First-principles data

With PBE+D3(BJ), we obtain for Sr$_2$CoO$_2$Br$_2$ [I4/mmm] a formation energy of -2.09 eV/atom.
Calculations on La$_2$C$_3$ [I-43d] with r2SCAN yield a formation energy of -0.39 eV/atom.
Calculations on SrAg5 [P6/mmm] with PBE (remark: doubtful: it includes the strain energy of another functional's geometry) yield a formation energy of -0.17 eV/atom.
Calculations on KMgBi [P4/nmm] with PBEsol+SOC yield a formation energy of -0.48 eV/atom.